Calculated properties

the product complex of the gas-phase ligand exchange AlH2Cl + SiH4 → AlH3 + SiH3Cl, singlet by PW6B95-D3(BJ)//ωB97X-D3(BJ) (remark: not checked against measurements) -> enthalpy at 298 K relative to the separated reactants 41.9 kJ/mol
reactant complex of the gas-phase insertion Ru(CH3)Cp(CO)2 + SiCl2 → Ru(SiCl2CH3)Cp(CO)2, multiplicity = 1 by PW6B95-D3(BJ)//ωB97X-D3(BJ) (remark: not checked against measurements) -> enthalpy at 298 K relative to the separated reactants -32.7 kJ/mol
intermediate of the gas-phase ligand exchange Sc(Me-amd)Cp2 + Si2H6 → ScHCp2 + CH3NC(CH3)N(CH3)SiH2SiH3, singlet, with both the old and the new bonds; Me-amd: N,N'-dimethylacetamidinate by PBE0-D3(BJ)//ωB97X-D3(BJ) (remark: not checked against measurements) -> enthalpy at 298 K relative to the separated reactants 37.1 kJ/mol
reactant adduct in the vapor-phase protolysis step Rh(NH<sub>2</sub>)<sub>2</sub>F<sub>4</sub> + NH<sub>3</sub> → Rh(NH<sub>2</sub>)<sub>3</sub>F<sub>3</sub> + HF, spin-3/2 state by PW6B95-D3(BJ)//ωB97X-D3(BJ) (remark: not checked against measurements) -> enthalpy at 298 K relative to the separated reactants -33.6 kJ/mol